Computed values

Formula & Symmetry & Functional & Result \\
\hline
NH4CsCl2 & I41/amd & r²SCAN & average partial charge on cesium by Bader partitioning 0.86 e; average partial charge on nitrogen by Bader partitioning -1.13 e; average partial charge on hydrogen by Bader partitioning 0.49 e; average partial charge on chlorine by Bader partitioning -0.84 e \\
CuMgP2O7 & C2 & r2SCAN+U & average partial charge on copper by Bader partitioning 1.35 e; average partial charge on magnesium by Bader partitioning 1.78 e; average partial charge on phosphorus by Bader partitioning 3.90 e; average partial charge on oxygen by Bader partitioning -1.56 e \\